Formula  Symmetry  System  Theory  Remark  Surface energy [J/m2]
Ni3C  R-3c  (10-10) surface, 5.2 Å film  r²SCAN  doubtful: it includes the strain energy of another functional's geometry  2.33
CdZn₃S₂Se₂(112̄0)  P3m1  6.0 Å thin film  PET-OMat-S+D3(BJ) (machine-learned potential)  -  0.50